10 µm of 3C-AlN, doped to 2e15 cm⁻³ was studied in Golden-rule ionisation rates on PBE orbitals with energies corrected to HSE06, where its threshold energy for hole-initiated impact ionization equals 5.32 eV.

Within VASP (mBJ), 10 µm of 3C-GaN, doped to 8e15 cm⁻³ is found to have a threshold energy for hole-initiated impact ionization of 4.04 eV.

Within Golden-rule ionisation rates on PBE orbitals with energies corrected to HSE06, a 20 µm, 2×10¹⁵ cm⁻³ doped 3C-Ga₃InN₄ drift region is found to have a threshold energy for hole-initiated impact ionization of 3.21 eV.

Within Golden-rule ionisation rates on PBE orbitals with energies corrected to HSE06, a 16-µm-thick wurtzite Al₂GaInN₄ drift layer doped at 2×10¹⁵ cm⁻³ is found to have a threshold energy for hole-initiated impact ionization of 4.10 eV.

Within Golden-rule ionisation rates on PBE orbitals with energies corrected to HSE06, 10 um 3C-C with 2E15/cm3 doping is found to have a threshold energy for hole-initiated impact ionization of 7.74 eV.